With revTPSS, we obtain for C<sub>18</sub>H<sub>8</sub>Se<sub>4</sub> (space group P2<sub>1</sub>/c) a CBM effective mass of 3.25 m_e. Calculations on SrMnTeO<sub>6</sub> (space group P312) with DFT-HSE06 (remark: doubtful) yield a CBM effective mass of 2.11 m_e. Calculations on SrTi<sub>3</sub>O<sub>7</sub> (space group P2<sub>1</sub>/m) with DFT-r2SCAN yield a CBM effective mass of 1.71 m_e. With DFT-r2SCAN, we obtain for Ag<sub>2</sub>HfS<sub>2</sub>Se (space group C2/m) (+1% uniaxial strain parallel to [010]) (remark: doubtful) a CBM effective mass of 2.47 m_e. Calculations on Ge<sub>2</sub>Sn<sub>3</sub>ZnO<sub>6</sub> (space group P4mm) (under 0.5 GPa) with DFT-HSE06 yield a CBM effective mass of 0.36 m_e. Calculations on Y6IrO12 (space group R-3) with DFT-r2SCAN (remark: doubtful) yield a CBM effective mass of 2.39 m_e. With MS1, we obtain for NaCl3 (space group R-3m) (-1% uniaxial strain along [1-100]) (remark: doubtful: the cells may differ in a second way, such as a distortion that only some of them made, so their differences needn't come from the stated change) a CBM effective mass of 0.76 m_e. With DFT-PBEsol, we obtain for YSc<sub>6</sub>InN<sub>8</sub> (space group C2/m) (under biaxial strain of +1% in the (001) plane) a CBM effective mass of 0.25 m_e.